formula, symmetry, method, result
tetragonal TaFe₄Al₃, P4/mmm, DFT (r2SCAN), orbital-resolved DOS at EF for Ta 5d (eV⁻¹ per Ta atom) 0.18; orbital-resolved DOS at EF for Fe 3d (eV⁻¹ per Fe atom) 0.31; orbital-resolved DOS at EF for Al 3p (eV⁻¹ per Al atom) 0.099
monoclinic CsCuPuCl₆, C2, r2SCAN+rVV10, ΔEf -1.87 eV atom⁻¹
tetragonal AgInGeO₄, I4̄, r2SCAN shifted to the HSE06 gap, refractive index n (λ → ∞) 1.82; high-frequency relative permittivity 3.31; refractive index at a wavelength of 589 nm 1.89; optical birefringence (λ → ∞) 0.054; Δn at 589 nm 0.055; threshold energy for direct absorption of 1 per micrometer 2.64 eV
LiSn2SbTe4, P2/m, r2SCAN+rVV10, Fermi-level DOS including spin-orbit effects 0.11 per eV per atom
orthorhombic Tl₄Bi₂S₅, Pnma, r2SCAN+rVV10, nearest-neighbour Bi–S distance 2.65 angstrom; nearest-neighbour Tl–S distance 2.88 angstrom
rhombohedral NaTiSn(PO₄)₃, R3c, DFT (r2SCAN), magnitude of the Ti quadrupole coupling constant 3.03 MHz; highest nuclear quadrupole resonance frequency of titanium 0.650 MHz; zz component of the Sn electric-field-gradient tensor in its principal axis system 0.87 ×10²¹ V/m²; ηQ(Sn) 0.00; zz component of the P electric-field-gradient tensor in its principal axis system 0.82 ×10²¹ V/m²; ηQ(P) 0.44
rhombohedral MgNi₆In₈, R3̄, DFT (r2SCAN), V/N 17.4 Å³ per atom
Rb4KBr5, Immm, r2SCAN+rVV10 shifted to the HSE06 gap, index of refraction for a-polarized light (589 nm) 1.62; refractive index n along [010] at λ = 589 nm 1.62; refractive index n in the crystallographic c direction at λ = 589 nm 1.63
rhombohedral BiMgCo₃O₈, R3̄m, DFT (r2SCAN), band gap Eg neglecting spin-orbit coupling (r2SCAN) 0.21 eV
cubic HfPtSn, F4̄3m, DFT (r2SCAN), avg. Bader charge (Hf) 1.81 e; avg. Bader charge (Pt) -2.01 e; avg. Bader charge (Sn) 0.19 e
monoclinic Na₄Pd₃RhO₈, C2/m, hybrid DFT (HSE06), largest unsigned sphere-projected magnetic moment among rhodium sites 0.58 μB
triclinic C₅H₅AuClNO, P1̄, hybrid DFT (HSE06), computed bandgap energy 2.90 eV